Calculated properties

* Fm-3m TiN(100) on 4H SiC(10-10): r2SCAN+rVV10 (remark: this method failed a lab check: work of separation) ideal work of separation (W_sep) 1.90 J m⁻²
* tetragonal TiAl3 (112)/cubic La2Hf2O7 (110) interface: r2SCAN+rVV10 (remark: this method failed a lab check: work of separation) ideal work of separation (W_sep) 0.845 J m⁻²
* Fm-3m ScB12(100) on Fd-3m ScNi2(100): r2SCAN+rVV10 ideal work of separation (W_sep) 4.22 J m⁻², shortest interatomic distance across the interface 1.94 Å, contact potential difference (CPD) 1.89 eV
* P-3m1 HfTe2(0001) on Im-3m W(111), fit 4: r2SCAN+rVV10 ideal work of separation (W_sep) 1.48 J m⁻², shortest interatomic distance across the interface 2.67 Å, contact potential difference (CPD) 0.574 eV
* CsCl-type HoHg (110)/CsCl-type NdHg (110) interface: r2SCAN+rVV10 ideal work of separation (W_sep) 2.21 J m⁻², shortest interatomic distance across the interface 3.17 Å, contact potential difference (CPD) 0.244 eV
* C2/m TaSb2(20-1) on Fm-3m Cu(110), fit 3: r2SCAN+rVV10 ideal work of separation (W_sep) 2.26 J m⁻², shortest interatomic distance across the interface 2.47 Å, contact potential difference (CPD) 0.322 eV
* trigonal Ta2C (0001)/MAX-phase Ti2AlN (0001) interface: r2SCAN+rVV10 ideal work of separation (W_sep) 6.13 J m⁻², shortest interatomic distance across the interface 2.97 Å, contact potential difference (CPD) 0.232 eV
* fcc Al (111)/α-Bi2Ti4O11 (20-1) interface, lattice match 3: r2SCAN+rVV10 (remark: this method failed a lab check: work of separation) ideal work of separation (W_sep) 0.802 J m⁻²
* rocksaline MgMoN2 (0001)/orthorhombic SrCaSi (100) interface: r2SCAN+rVV10 ideal work of separation (W_sep) 2.09 J m⁻², shortest interatomic distance across the interface 2.30 Å, interface dipole (ID) 1.24 eV
* rhombohedral Sr2NBr (10-14)/orthorhombic LaAsTe (001) interface: r2SCAN+rVV10 ideal work of separation (W_sep) 0.963 J m⁻², shortest interatomic distance across the interface 2.28 Å, interface dipole (ID) -1.28 eV
* cubic SrO (100)/orthorhombic Bi2TeO6 (010) interface: r2SCAN+rVV10 ideal work of separation (W_sep) 1.55 J m⁻², shortest interatomic distance across the interface 2.23 Å, interface dipole (ID) -2.87 eV
* bcc Nb (110)/rhombohedral RbIO3 (11-20) interface: r2SCAN+rVV10 (remark: this method failed a lab check: work of separation) ideal work of separation (W_sep) 5.13 J m⁻²